Computed values

crystal & system & method & remark & 2D stress along the M–O chain direction, tension positive [N/m] & 2D stress along the halide-bridging axis, tensile taken as positive [N/m] \\
\hline
an NbOI2-type monolayer of NbOI2 & at +4% strain along the halogen-bridged axis with the other axis held, relaxed from a polar start & r²SCAN+rVV10 & not checked against measurements & 0.21 & 2.55 \\